Calculated properties

crystal, symmetry, functional, lowest q = 0 optical phonon frequency ν_opt (minus sign if imaginary) [cm-1]
WMoO6, P4/n, PET-OMat-S (machine-learned potential), -90.38